Computed values

r2SCAN gives an O atom (bonded to 2 In and 1 Ga; 2.98 Å from the defect) at an O vacancy holding two H (charge 0; as two H on metals; the missing O was bonded to 2 In and 1 Ga; nearest metals Ga at 1.8 Å, In at 2.3 Å, Zn at 2.8 Å, In at 2.9 Å and Zn at 3.5 Å) in a-InGaZnO4 obtained at a quenching rate of 270 K ps⁻¹ (remark: such values missed their lab check; a learned potential made the glass; includes a lasting rearrangement of the glass) a quadrupole coupling C_Q of ¹⁷O of 5.41 MHz and a field-gradient asymmetry η of 0.25.